DFT results

## pre-reaction complex of the gas-phase ligand exchange RhF6 + Zn(C2H5)2 → Rh(C2H5)F5 + Zn(C2H5)F, total spin 3/2
ωB97X-D3(BJ) results
net spin population (α − β) on the first reactant moiety: 1.09